Computed values

| Crystal | Space group | System | Functional | Remark | Result |
|---|---|---|---|---|---|
| 4H-SiC | P63mc | B on C's site next to B on C's site, 4H polytype, charge +1, spin 1/2, on the quasi-cubic site of C and the quasi-cubic site of C, about C1 symmetry, nucleus: B with 4 Si at 1.94 to 2.12 Å, part of the defect and with the most spin | DD-PBE0 on HSE06 geometries | probably depends on the cell's size | isotropic component of the boron-11 hyperfine interaction 6.94 MHz; ¹¹B anisotropic hyperfine constant b (A∥ = a + 2b) 9.45 MHz; ¹¹B nuclear quadrupole coupling eQV_zz/h 2.62 MHz; Voronoi spin population of the atom 0.124 electrons |
| BN | F-43m | O_N center, charge 0, spin 1/2, about Td symmetry, nucleus: B with 4 N at 1.56 to 1.58 Å, 2.49 Å from the atom with the most spin, mean of 12 alike | hybrid DFT (HSE06) | this charge is never the stable one; may not be the lowest state of this charge; not fully relaxed; the cell is far too small for this state; in a test radical the isotropic part was over 25% off the all-electron value | isotropic component of the boron-11 hyperfine interaction 0.40 MHz; ¹¹B anisotropic hyperfine constant b (A∥ = a + 2b) 0.34 MHz |
| alpha-quartz SiO2 | - | nearest-neighbor B_Si–C_O pair, charge 0, spin 1/2, about C1 symmetry, nucleus: B with 2 O at 1.35 to 1.36 Å and 1 C at 1.55 Å, part of the defect, 1.55 Å from the atom with the most spin | PBEsol on HSE06 geometries | - | isotropic component of the boron-11 hyperfine interaction -27.5 MHz; ¹¹B anisotropic hyperfine constant b (A∥ = a + 2b) 1.87 MHz; ¹¹B nuclear quadrupole coupling eQV_zz/h 3.78 MHz; Voronoi spin population of the atom 0.015 electrons |